Simulation summary

Bi14O34S5 (C2) was studied in HSE06 hybrid DFT, where its calculated band gap equals 2.1 eV. Within r2SCAN meta-GGA, In4IrRhLa2 (Amm2) is found to have a (ρλ)_max (worst transport axis) of 22.8 ×10⁻¹⁶ Ω m². Within r2SCAN meta-GGA, ZnRhLa (C2/m) is found to have a (ρλ)_max (worst transport axis) of 19.5 ×10⁻¹⁶ Ω m². C2H5ClN4 (P21/c) was studied in r2SCAN+rVV10, where its average C Bader charge equals 1.09 e, its average H Bader charge equals 0.38 e, its average N Bader charge equals -0.83 e and its average Cl Bader charge equals -0.77 e.